At the rev-vdW-DF2 level, AlMe2Cl adsorbed on W(110), with half a layer of O in threefold hollows (2×1) (molecularly adsorbed at 0.88 per nm²) (remark: at best metastable, as a reacted form is lower in r2SCAN+rVV10) shows a closest bonding distance of adsorbate Cl to surface W of 2.63 angstrom.